Calculated properties

| formula | space group | case | method | remark | classical barrier to nonradiative capture (electron capture at charge 0) [eV] |
|---|---|---|---|---|---|
| 2H-MoS2 | P63/mmc | Bi on S's site | HSE | not checked against measurements | 2.99 |